DFT results

Crystal, Space group, Case, Theory, Remark, Result
TiNbGaAl, #47, -, GGA-PBEsol, -, density of states within about 0.2 eV of the Fermi energy 0.556 states/eV per atom; ⟨vF⟩ 4.822 10⁵ m/s; modulus of rigidity (Hill average) 65.31 GPa; polycrystalline Young's modulus (Hill) 170.1 GPa; Poisson's ratio νH in the Hill approximation 0.302; longitudinal sound velocity vl (polycrystalline) 6.058 km s⁻¹
Mg2Ni3As, #166, -, SCAN, -, density of states within about 0.2 eV of the Fermi energy 0.503 states/eV per atom
Sc3PtGa5, P-62m, -, MS-B86bl, -, density of states within about 0.2 eV of the Fermi energy 0.241 states/eV per atom
Sc3CuIn3Si2, #189, -, r²SCAN, -, density of states within about 0.2 eV of the Fermi energy 0.532 states/eV per atom
IrPt2Pd, #123, at the lattice parameters of CoPt2Pd, GGA-PBEsol, doubtful, density of states within about 0.2 eV of the Fermi energy 1.605 states/eV per atom
Mg7Ga, P-6m2, -, LDA, -, density of states within about 0.2 eV of the Fermi energy 0.416 states/eV per atom
HfTiAg2, #99, -, WC, -, density of states within about 0.2 eV of the Fermi energy 0.562 states/eV per atom; ⟨vF⟩ 4.355 10⁵ m/s
V4WRu, #65, -2% isotropic strain within the (001) plane, GGA-PBEsol, -, "density of states within about 0.2 eV of the Fermi energy 0.491 states/eV per atom; energy relative to the unstrained structure 14.12 meV per atom; average in-plane normal stress (+ tensile, − compressive) -8.808 GPa"
Mn2CoGe, #216, -, LDA, doubtful, density of states within about 0.2 eV of the Fermi energy 1.033 states/eV per atom; ⟨vF⟩ 1.143 10⁵ m/s; spin polarisation of the electronic states near the Fermi level 76.14 %; max. atomic spin moment ms 2.919 Bohr magnetons
Hf2WSb, P4/mmm, -, PBEsol+SOC, -, density of states within about 0.2 eV of the Fermi energy 0.711 states/eV per atom
SbGa3NAs3, #6, -, OFR2, -, density of states within about 0.2 eV of the Fermi energy 0.142 states/eV per atom
VS, #62, -, GGA-PBEsol, -, density of states within about 0.2 eV of the Fermi energy 0.899 states/eV per atom
ScTiAu2, Pmma, -, HSE, doubtful: the cell isn't fully relaxed, density of states within about 0.2 eV of the Fermi energy 0.519 states/eV per atom; spin polarisation of the electronic states near the Fermi level -7.04 %; max. atomic spin moment ms 1.202 Bohr magnetons
TaCo2Ni, #123, -, r2SCAN-L, -, density of states within about 0.2 eV of the Fermi energy 0.387 states/eV per atom; ⟨vF⟩ 2.877 10⁵ m/s; spin polarisation of the electronic states near the Fermi level -82.17 %; max. atomic spin moment ms 0.516 Bohr magnetons
B19 WIr, -, -1.5% isotropic strain within the (100) plane, SCAN, -, "density of states within about 0.2 eV of the Fermi energy 0.544 states/eV per atom; ⟨vF⟩ 6.361 10⁵ m/s; energy relative to the unstrained structure 16.74 meV per atom; average in-plane normal stress (+ tensile, − compressive) -12.66 GPa"
Hf2TiSb, #123, -, WC, -, density of states within about 0.2 eV of the Fermi energy 1.342 states/eV per atom; ⟨vF⟩ 2.190 10⁵ m/s; spin polarisation of the electronic states near the Fermi level -8.06 %; max. atomic spin moment ms 0.177 Bohr magnetons
SrLaTi2O6, #121, -, HSE, -, density of states within about 0.2 eV of the Fermi energy 0.235 states/eV per atom
B2 TiCo, #221, -, LDA, -, density of states within about 0.2 eV of the Fermi energy 1.330 states/eV per atom; ⟨vF⟩ 3.248 10⁵ m/s; max. atomic spin moment ms 0.000 Bohr magnetons
SrAgIn, #44, "-2.25% (001) biaxial strain, out-of-plane dimension fixed", HSE, -, "density of states within about 0.2 eV of the Fermi energy 0.450 states/eV per atom; energy relative to the unstrained structure 8.809 meV per atom; average in-plane normal stress (+ tensile, − compressive) -2.311 GPa"
HfMo3N4, Pm-3m, -, GGA-PBEsol, -, density of states within about 0.2 eV of the Fermi energy 0.731 states/eV per atom
delta-WN, P-6m2, +2.25% shear strain between [0001] and [1-100], optB86b-vdW, -, density of states within about 0.2 eV of the Fermi energy 0.517 states/eV per atom; ⟨vF⟩ 6.983 10⁵ m/s; energy relative to the unstrained structure 1.994 meV per atom; τ_shear 2.860 GPa
Ti3NbMoGe3, #99, -, optB86b-vdW, -, density of states within about 0.2 eV of the Fermi energy 0.829 states/eV per atom; spin polarisation of the electronic states near the Fermi level -9.29 %; max. atomic spin moment ms 0.320 Bohr magnetons
SrPtGe2Si, #107, -, r2SCAN+rVV10, -, density of states within about 0.2 eV of the Fermi energy 0.321 states/eV per atom
NbRhPtAg, #119, -, r²SCAN, -, density of states within about 0.2 eV of the Fermi energy 0.413 states/eV per atom; ⟨vF⟩ 5.704 10⁵ m/s; orientationally averaged unscreened plasma frequency 4.962 eV; intraband plasma frequency ωp (E ∥ ab) 4.496 eV; Drude plasma energy ħω_p along the c axis 5.782 eV; (ρλ)_avg over directions 12.22 10⁻¹⁶ Ω m²